ωB97X-D3(BJ) gives the reactant complex of the gas-phase protolysis Ti(CH3)Cl3 + HN(CH3)2 → Ti(N(CH3)2)Cl3 + CH4 (singlet) a r_Ti–C (bond cleaved in the reaction) of 2.05 Å, a bond order (Mayer) of the Ti–C bond broken on going from reactants to products of 1.16, a r_H–N (bond cleaved in the reaction) of 1.02 Å, a bond order (Mayer) of the H–N bond broken on going from reactants to products of 0.94, a Ti–N distance (bond formed in the reaction) of 2.30 Å and a Ti-N MBO (bond formed on reaction) of 0.40.
optB86b-vdW gives a two-layer ZrSSe on PtSe₂ heterostructure in the AbC CaB stacking, with Se-Zr-S sequence from the bottom in the top layer (stacking sequence read from the bottom up, capital letters denote anions, lattice-matched by strain) (remark: not checked against measurements) an electrostatic potential difference (vacuum above minus vacuum below) of -105.2 mV.
RPBE//rev-vdW-DF2 gives the surface step Al(C₂H₅)₂* + RuF₅* → Al(C₂H₅)₂F* + RuF₄* on the Al/Ru-terminated (110) face of RuAl (remark: a lower minimum lies just before the saddle; no saddle was found on the path; further bonds break past the saddle; the top lies below the separated reactants or products) an E_a along the proposed path (from separately adsorbed reactants) of -0.13 eV.
ωB97X-D3(BJ) predicts that the transition state for the gas-phase silylation reaction WBr₅ + SiHCl₃ → W(SiCl₃)Br₄ + HBr (on the S = 1/2 spin surface) has an abs(ν_imag) of 694 cm⁻¹, a bond length d_W–H of the additional bond between the two reacting species of 1.91 Å, a bond order (Mayer) of the additional W···H bonding interaction between the reactants of 0.26, a sum of Hirshfeld charges on the atoms of the first reactant of 0.07 e and a net spin population on the first reactant fragment of 0.95.
hybrid DFT (HSE06) predicts that an O vacancy with added N near the interface of amorphous SiO₂ on β-Ga₂O₃(2̄01) (1.0 Å deep, β-Ga₂O₃ side of interface 1) (remark: one site in one model; this method missed its lab check) has a 14N isotropic hyperfine interaction at the main spin-bearing atom, charge state 0 of 30.0 MHz.
rev-vdW-DF2 gives the Ir_Rh defect 4.3 Å below the Rh(111) surface (remark: this method missed its lab check on pure metals) an E_f(Ir_Rh) with respect to solid Ir and Rh of -0.08 eV.
G0W0@ωB97X-D3(BJ)//ωB97X-D3(BJ) gives gaseous IrCp(cod) (name: (1,5-cyclooctadiene)(cyclopentadienyl)iridium) (remark: not checked against measurements) a BE of occupied level 25 (levels counted from the highest, degeneracies grouped) of 23.8 eV, a BE of occupied level 26 (levels counted from the highest, degeneracies grouped) of 25.4 eV and a BE of occupied level 27 (levels counted from the highest, degeneracies grouped) of 27.2 eV.
r2SCAN+rVV10 predicts that Ti-doped polar orthorhombic HfO₂ (Pca2₁) with Ti on 12.5% of cation sites ((001) film with ε_xx = ε_yy = 0% in the film plane, one Hf₂₈Ti₄O₆₄ SQS supercell, homogeneous reversal, former spacer layers carrying the polarization afterwards and former polar layers acting as spacers) (remark: not checked against measurements) has a ferroelectric switching barrier of 43.9 meV per formula unit, an energy offset of the reversed-polarization state from the starting state, without dopant migration of -0.2 meV per formula unit and a P_s along c (ΔP/2) of 53.9 μC/cm².
r2SCAN+rVV10 predicts that the reaction Ga-O + H2 → Ga-H + H-O of one molecule with one Ga-O bond in Ga₂O₃ (amorphous) (before the molecule approaches the Ga of one GaO5 unit, at a typical 1.84 Å bond whose leaving O is shared by 3 Ga at 99° and 129° to it) (remark: a learned potential made the glass) has a net Bader charge of the gallium atom under attack of 1.94 e and a net atomic charge of the leaving O from Bader analysis of -1.28 e.
dielectric-dependent r2SCAN hybrid on r2SCAN geometries predicts that H interstitial at the Si-core 90° Shockley partial dislocation in SiC (F4̄3m, #216) (Burgers vector 1/6⟨112⟩, line along ⟨110⟩, glide plane (111), core structure: glide set, with the double-period reconstruction, one defect per 12.3 Å of line) (remark: the same calculation in r2SCAN missed its lab check in Si) has a binding energy to the dislocation in charge state +1 (positive = attractive) of 1.49 eV.
PBEsol on r2SCAN geometries predicts that an Zn atom dissolved interstitially in amorphous Zr₄₁Si₁₁N₄₈ (starting positions at the largest voids, after relaxation, mean over sites) (remark: the same calculation in r2SCAN missed its lab check; a learned potential made the glass; the glass settled further at some sites; single hops understate the barrier to diffusion) has a migration barrier of the lowest-energy single hop, relative to its starting site of 0.87 eV and an E_sol at the saddle point of the easiest hop, referenced to bulk Zn of 1.29 eV.
B3LYP-D4/C-PCM with no outer waters gives [Ce(C₆H₅O₇)(OH)(H₂O)₄](aq) (square antiprismatic, singlet, ligand bound by 1 alcohol O and 2 carboxyl O, protonated at carboxyl O; ligand, in any protonation state: citrate) a max. harmonic vib. freq. of 3840 cm⁻¹.
PBEsol on HSE06 geometries predicts that an yttrium substitutional on zirconium neighboring an interstitial hydrogen atom in ordered Hf₀.₅Zr₀.₅O₂ (Pc, #7) (polar o-phase, (001) planes stacked Hf/Zr/Hf/Zr, q = -1, spin state S = 1/2, local symmetry ~C1) (remark: this charge is never the stable one) has an integrated spin density summed over all H sites of 0.19 electrons, an integrated spin density summed over all Hf sites of 0.11 electrons, an integrated spin density summed over all O sites of 0.28 electrons, an integrated spin density summed over all Y sites of 0.00 electrons and an integrated spin density summed over all Zr sites of 0.42 electrons.
r2SCAN ΔSCF predicts that a copper substitutional on silicon in zinc-blende Si₀.₅Ge₀.₅ (an ordered alloy, charge -3, atom: Si with 4 Ge at 2.39 to 2.41 Å, 3.9 Å from the defect) (remark: such values missed their lab check; one k-point can split like atoms by about 0.3 eV; the frozen core may make Si's shifts 10 to 20% too large) has a ΔBE(Si 2p) vs. defect-free bulk of -0.89 eV, an initial-state Si 2p binding-energy shift with respect to the pristine crystal of -0.86 eV and a final-state contribution to the Si 2p core-level shift relative to the perfect crystal of -0.03 eV.
DFT (r2SCAN) gives interstitial iridium (Irᵢ) diffusion in tantalum carbide (TaC) (Fm3̄m, #225) (remark: not checked against measurements) an activation energy for migration in three dimensions of 1.80 eV, a formation energy of the highest transition state for Ir migration, referenced to bulk Ir of 10.99 eV, an energy of the true interstitial relative to the lowest-energy configuration, in which it occupies a host site of 0.24 eV and an E_m for the direct interstitial mechanism, solute never residing on a host site of 1.55 eV.
DFT (r2SCAN) gives a nitrogen substitutional on oxygen neighboring a phosphorus substitutional on silicon in ZrSiO₄ (I4₁/amd, #141) (charge -2, Cs symmetry, local vibrational mode: the highest of 3, mainly a stretch of P-N) (remark: its lab check passed, but had no case like this; may lie within the host's longitudinal optical band) a ν_harm of 1157 cm⁻¹ and a harmonic wavenumber after ¹⁴N → ¹⁵N isotopic substitution at the defect N atom of 1136 cm⁻¹.